Computed values

Na3GaI4 (I4/mmm), Sn substituting for Ga, 1 in 4; optB86b-vdW (remark: doubtful: it includes the strain energy of another functional's geometry); energy of substitution: 1.34 eV
Cd4Zn4S5Te3 (P3m1), Cl substituting for S (site 5 of 5), 1 in 15; LDA (remark: doubtful: it includes the strain energy of another functional's geometry); energy of substitution: 0.81 eV
Hf3C2Si (P63/mmc), Nb substituting for Hf (Nb_{Hf}) (3-fold site), 1 in 18; r²SCAN+D3(BJ); energy of substitution: 0.66 eV
magnesium cadmium telluride MgCd5Te6 (P-4m2), Sb substituting for Te (Sb_{Te}) (site 1 of 3), 1 in 12; r²SCAN+D4; energy of substitution: 1.79 eV
Ga3AlN2P2 (Amm2), B substituting for Al (B_{Al}), 1 in 4; HSE06 (remark: doubtful: it includes the strain energy of another functional's geometry); energy of substitution: 2.45 eV
platinum nickel phosphide Pt5NiP (P4/mmm), Fe substituting for Ni (Fe_{Ni}), 1 in 4; r2SCAN (remark: doubtful); energy of substitution: -2.06 eV
FrMnSb (P4/nmm), Ge substituting for Sb, 1 in 8; HSE06; energy of substitution: 1.78 eV
Ba2ZnSi2O7 (C2/c), H substituting for O (H_{O}) (site 4 of 4), 1 in 14; SevenNet-l3i5 (machine-learned potential); energy of substitution: 5.13 eV